{"formula": "Pb5S3Se2", "sg": "Immm", "xc": "DFT-PBEsol", "unit-cell parameter a [Å]": 4.226, "cell parameter along the b axis [Å]": 5.991, "c-axis length [Å]": 21.16, "ρ [g cm⁻³]": 7.999, "⟨d_NN⟩ [Å]": 2.962}
{"formula": "HfTa₂O₄", "sg": "I4₁/amd, No. 141", "xc": "HISS", "remark": "doubtful", "mean density of states in a window of roughly ±0.4 eV centred on E_F [states/eV per atom]": 0.229}
{"formula": "GaO", "sg": "Immm", "case": "at 8 GPa", "xc": "DFT-PBEsol", "volume [Å³/atom]": 12.5}
{"formula": "InGa2AsP2", "sg": "I-4m2", "xc": "DFT (r2SCAN)", "directionally averaged hole effective mass (harmonic mean) [m0]": 0.174}
{"formula": "Cu₂HgIn₂SeS₄", "sg": "Cm, No. 8", "xc": "DFT (LDA)", "remark": "doubtful: it includes the strain energy of another functional's geometry", "mixing enthalpy with respect to Cm Cu₂HgIn₂S₅ and Cm Cu₂HgIn₂Se₅ [meV per atom]": 4.950}
{"formula": "LiSO₃F", "sg": "C2/m, No. 12", "xc": "PBEsol0", "theoretical band gap [eV]": 8.86}
{"formula": "Cu₆InGa", "sg": "P6̄m2, No. 187", "xc": "DFT (r2SCAN)", "ρ [g cm⁻³]": 9.028, "⟨d_NN⟩ [Å]": 2.578, "unit-cell parameter a [Å]": 5.315, "c-axis length [Å]": 4.253, "⟨d_NN⟩ (In site, 12-fold coordination) [Å]": 2.664}
{"formula": "HfAuZn₂", "sg": "F4̄3m, No. 216", "xc": "PET-OMat-S (machine-learned potential)", "formation energy [eV/atom]": -0.31}
{"formula": "K₂ScInI₄Br₂", "sg": "P1̄, No. 2", "xc": "DFT (r2SCAN)", "lowest zone-centre optic mode frequency (negative when imaginary) [cm⁻¹]": 30.71, "one-third of the trace of the high-frequency dielectric tensor": 4.004, "directionally averaged long-wavelength refractive index": 2.001}
{"formula": "Be₂HgSSe₂", "sg": "Cmc2₁, No. 36", "xc": "DFT-PBEsol", "static dielectric constant": 11.3}
{"formula": "Zn₄SeTe₃", "sg": "P4̄m2, No. 115", "xc": "DFT (r2SCAN)", "ρ [g cm⁻³]": 5.551, "⟨d_NN⟩ [Å]": 2.585, "unit-cell parameter a [Å]": 4.254, "c-axis length [Å]": 11.96, "⟨d_NN⟩ (Zn site, 4-fold coordination) [Å]": 2.601}
{"formula": "NaCu2Ag3Cl6", "sg": "C2", "xc": "GFN1-xTB (tight binding)", "elastic-constant Debye temperature T_D [K]": 130.8}